formula  system  method  remark  result
polar orthorhombic (Pca21) ZrO2 with C on 3.12% of the anion sites and compensating vacancies on 3.12% of the O sites  Zr32C2O60 cell at zero stress, most favorable ferroelectric switching path found without constraints in 32 formula units  HSE06 on r2SCAN+rVV10 geometries  not checked against measurements; its saddle is one of uniform reversal  ferroelectric switching energy barrier 43.7 meV per formula unit
polar orthorhombic (Pca21) ZrO2 with Sn on 6.25% of the cation sites  (111) film at 0% biaxial strain, one quasi-random Zr30Sn2O64 cell, uniform polarization reversal with oxygen crossing the cation planes, through Pbcm  LDA  not checked against measurements  ferroelectric switching energy barrier 136.0 meV per formula unit; end-point energy difference of the switching path (final minus initial) at fixed dopant arrangement 0.2 meV per formula unit; Ps = ΔP/2 along the c axis 67.6 μC/cm²
polar orthorhombic (Pca21) HfO2 with Gd on 6.25% of the cation sites and compensating vacancies on 1.56% of the O sites  (001) film at +2% biaxial strain, one quasi-random Hf30Gd2O63 cell, lowest unconstrained path found for polarization reversal in 32 formula units  r2SCAN+rVV10  not checked against measurements; the path passes a structure below both polar states; its saddle is one of uniform reversal  ferroelectric switching energy barrier 12.1 meV per formula unit